Formula  Space group  System  Method  Remark  Result
m-hafnium dioxide  -  point defect Ir_i, charge 0, spin 1/2, about C1 symmetry, nucleus: O with 1 Ir at 2.07 Å and 3 Hf at 2.15 to 2.20 Å, 2.07 Å from the atom with the most spin  DD-PBE0 on HSE06 geometries  this charge is never the stable one  isotropic ¹⁷O hyperfine constant A_iso -8.61 MHz; anisotropic ¹⁷O hyperfine coupling constant b (A∥ = a + 2b) -1.05 MHz; ¹⁷O CQ -4.84 MHz; spin density integrated over the atom's Voronoi cell 0.006 electrons
CHCHCHCHCHO* dissociation to CHCHCHCHCO* + H* at the (111) surface of platinum  -  -  harmonic transition-state theory on r²SCAN+rVV10//rev-vdW-DF2  the same calculation in rev-vdW-DF2 missed its lab check on barriers  log₁₀ of the forward rate constant kf (s⁻¹) at 200 °C 9.6; log₁₀ of the forward rate constant kf (s⁻¹) at 300 °C 10.1; log₁₀ of the forward rate constant kf (s⁻¹) at 400 °C 10.5; log10 of the reverse rate coefficient in s⁻¹ per surface site at 300 °C, for unit coverages of the reacting species 3.6
rutile (titania)  -  point defect Re_Ti, charge 0, spin 3/2, about D2h symmetry, nucleus: Ti with 6 O at 1.92 to 2.00 Å, 2.99 Å from the atom with the most spin, mean of 2 alike  PBEsol on HSE06 geometries  not checked against measurements; the sign means little, as η is near 1  quadrupole coupling constant eQV_zz/h for titanium-47 -11.9 MHz
RuCl4* → RuCl3* + Cl* on Ru(0001) precovered with 15.7 Zn/nm²  -  surface cell area 1.02 nm²  harmonic transition-state theory on r²SCAN+rVV10//rev-vdW-DF2  the same calculation in rev-vdW-DF2 missed its lab check on clean surfaces' barriers; may be too fast, as any rise to the separated fragments isn't counted; may be bound too weakly, as this method favours another spin  log₁₀ of the forward rate constant kf (s⁻¹) at 200 °C 9.4; log₁₀ of the forward rate constant kf (s⁻¹) at 300 °C 10.2; log₁₀ of the forward rate constant kf (s⁻¹) at 400 °C 10.7; log10 of the reaction probability per gas-surface collision at 300 °C 0.0
monolayer HfOCl2 in the NbOI2 structure  -  relaxed from a polar initial structure  r²SCAN+rVV10  it has no polar well; another form is lower than the polar one  repeat distance along the metal-oxygen chains 3.926 Å; lattice constant along the direction of the halogen bridges 7.389 Å; metal-metal distance alternation across the halogen bridges, long minus short 0.000 Å
layered hexagonal (held flat) GaN with Gd on 33.3% of the cation sites  -  clamped to the wurtzite phase's (0001) plane at -1% biaxial strain, one quasi-random Ga32Gd16N48 cell  r²SCAN+rVV10  -  average Bader charge per Ga atom 1.60 e; average Bader charge per Gd atom 1.89 e; average Bader charge per N atom -1.70 e
zinc-blende carborundum  -  point defect Au_Si, 3C polytype, charge +2, spin 1/2, about C3v symmetry, nucleus: C with 3 Si at 1.88 to 1.91 Å and 1 Au at 2.09 Å, 3.45 Å from the atom with the most spin, mean of 3 alike  DD-PBE0 on HSE06 geometries  -  isotropic ¹³C hyperfine coupling constant 2.77 MHz; dipolar part of the ¹³C hyperfine interaction, (A∥ − A_iso)/2 7.31 MHz; spin density integrated over the atom's Voronoi cell 0.062 electrons
C_O-H complex near the amorphous Al2O3/bixbyite In2O3(001) interface  -  at a depth of 6.2 Å from interface 1 in bixbyite In2O3  r2SCAN  one site in one model; includes a wider rearrangement of the stack; not checked against measurements  binding energy (positive if bound) relative to interstitial H 7.3 Å into the bixbyite In2O3 (Fermi level at the CBM of bixbyite In2O3) 0.37 eV
MFM capacitor at V = 0 (film: Pca21 HfO2 (111), both electrodes: Ru (0001))  -  6 cation planes thick, hcp Ru strained to fit the film, abrupt single-domain model, polarization counted from cubic fluorite, with 1/2 N added for each outermost cation at its top interface, polarized away from the top interface, at the interface that the polarization points away from  r²SCAN+rVV10  not checked against measurements  z(outermost O) − z(outermost cations) in the film (z pointing outward) 1.34 Å
titanium disilicide  P6222, #180  C40 phase, under uniaxial tensile stress along [2-1-10]  r2SCAN  not checked against measurements  engineering strain at the peak of the tensile stress–strain curve 15 %
elemental silicon  Fd-3m, #227  Ir_Si at the extrinsic Frank partial, Burgers vector 1/3⟨111⟩, line along ⟨110⟩, fault plane (111), core structure: 5/7 ring, with every atom fourfold, one defect per 15.4 Å of line  r2SCAN  this method missed its lab check  dislocation binding energy for a Fermi level 0.16 eV above the valence band maximum, positive if attractive 0.84 eV; dislocation binding energy for a Fermi level 0.42 eV above the valence band maximum, positive if attractive 1.16 eV
HfZrO4  Pc  Al on Hf's site next to N on O's site, polar orthorhombic phase, Hf and Zr in alternate (001) planes, charge +3, spin 1/2, on the O site with 2 Hf and 1 Zr at a mean 2.11 Å, about C1 symmetry, nucleus: O with 1 N at 1.34 Å and 2 Zr at 2.22 to 2.32 Å, 1.34 Å from the atom with the most spin  r²SCAN on HSE06 geometries  -  ¹⁷O CQ -12.8 MHz; spin density integrated over the atom's Voronoi cell 0.126 electrons